Simulation summary

According to PBE0-D3(BJ)//ωB97X-D3(BJ), the gas-phase dissociation ClCN → CN + Cl (parent molecule: cyanogen chloride) (remark: not checked against measurements) has a dissociation energy at 0 K of 4.59 eV.
According to r²SCAN-D4//ωB97X-D3(BJ), the vapor-phase elimination of atomic H from MoH(CO)5 to give Mo(CO)5 (remark: not checked against measurements) has a dissociation energy at 0 K of 1.50 eV.